SrRu6P4 [P-6m2, no. 187], (20-21) slab | RPBE | adsorption energy of intact N2 (RPBE) -0.66 eV
S-doped Al48N48 under −2% strain | Our DFT code (r²SCAN, Freysoldt) | (+/−) CTL depth 0.307 eV | effective correlation energy U 0.654 eV
ScNi4Cu [P-6m2] | r²SCAN | calculated density 7.50 g/cm3 | energy above the lowest-energy combination of other phases 47 meV atom⁻¹ | cohesive energy 4.65 eV atom⁻¹ | DOS at the Fermi level 0.90 per eV per atom
H–Si–CH2–Si(O)–CH3 dimers at +1% strain | Quantum ESPRESSO (PBE, equivalent core) | O 1s chemical shift -1.19 eV | shift in 2p binding energy of the Si atom on the left 0.50 eV | Si 2p binding energy shift of the right atom 1.07 eV
antiperovskite Fe3SnC [Pm-3m] | r²SCAN | V/N 12.1 Å³ per atom
KNi2As2 [C2/m] | r²SCAN | DOS at the Fermi level 0.33 per eV per atom
SiO2 [C2/m, no. 12] | HSE | calculated VBM–CBM gap 7.23 eV; vs measured: SiO2 (phase not stated): band gap = 8.8 eV (approximate value)
Pd2CuAg4Au2 [C2/m, no. 12] | r²SCAN+rVV10 | calculated VBM–CBM gap 0.00 eV
SnO(SO4) [C2/c, no. 15] | r²SCAN | magnetic moment 0.00 μB/atom
Ta [Im-3m, no. 229], (100) slab | r²SCAN | electron work function 3.77 eV; vs measured: work function = 4.1 eV (single crystal, (100) face, recommended from several methods)
NaSiBO4 [I-4, no. 82], neutral vacant Si site (Va_Si) | r²SCAN | total magnetic moment change ΔM upon vacancy formation 0.00 Bohr magnetons
Cs2PdBr4 [P42/mnm], (100) surface | r²SCAN+rVV10 | E_surf 0.18 J/m2